First-principles data

According to PBEsol, substitutional Bi on the Mo site at the 1/2⟨111⟩ 71° mixed dislocation in cubic Mo (molybdenum) (space group Im$\bar{3}$m, No. 229) (Burgers vector 1/2⟨111⟩, line along ⟨111⟩, glide plane (110), one defect per 8.1 Å of line) has a shortest interatomic distance to Bi at the core of 2.77 angstrom, a Löwdin charge on Bi at the dislocation core of -0.07 e, a distance r from the core center, most stable site of 2.3 angstrom and an excess Voronoi cell volume at its preferred segregation site in the solute-free core of 12.4 %.